Task: estimate the DFT (r2SCAN) result for Tb6CrTe2 (P-62m).
Answer: average volume per atom 28 Å3/atom

Q: What does DFT (r2SCAN) give for Mg3NbO5 (P1)?
A: The average volume per atom is 10 Å3/atom.